rev-vdW-DF2 predicts that SiI3N(C(CH3)(NCH(CH3)2))(CH(CH3)2) adsorbed on the Si termination of NiSi2(111) (remark: this method missed its lab check; a lower, chelated state may have been missed) has an adsorption energy ΔE_ads (exothermic negative) of -0.31 eV and a formation energy relative to CH4(g), NH3(g), SiH4(g), HI(g) and H2(g) of 3.77 eV.
r²SCAN+rVV10 gives InMe2Cl adsorbed on α-cristobalite SiO2(101) with 4.9 single silanols per nm² (adsorbed as the whole molecule, 0.61 per square nanometre) (remark: this method missed its lab check; counts from the monomer, though the vapour can be largely dimers) an adsorbate binding energy Eb (more negative = stronger binding) of -1.25 eV.